{"compound": "Ga2O6ScY", "space_group": "#146", "method": "revPBE", "mixing enthalpy with respect to R32 YGaO3 and R32 ScGaO3 [meV/atom]": -8.556}